Formula & Symmetry & Theory & ΔE$_f$ [eV/atom] & observed \\
\hline
Hg$_3$C$_2$H$_2$ & #199 & r2SCAN+rVV10 & 0.6 & - \\
CdIr$_3$Sb$_3$S$_5$ & #146 & r2SCAN+rVV10 & -0.3 & - \\
CoO(OH)·H2O & P1 & r2SCAN+rVV10 & -1.2 & Co(OH)3 (phase not stated): formation enthalpy -174.6 kcal/mol (298 K) \\
palladium rhenium chloride PdReCl$_6$ & #163 & r2SCAN+rVV10 & -0.8 & - \\
scandium chromium tungsten oxide ScCrWO$_6$ & #102 & r²SCAN & -2.8 & - \\
TaFe$_2$ intermetallic & #194 & r²SCAN & -0.1 & formation enthalpy -13.8 kcal/mol (298 K) \\
Lu2Bi2Hf3S12 & C2/m & r2SCAN+rVV10 & -1.5 & - \\
scrutinyite (lead(IV) oxide) & - & PBE & -0.8 & formation enthalpy -265.8 kJ/mol (α, 298 K) \\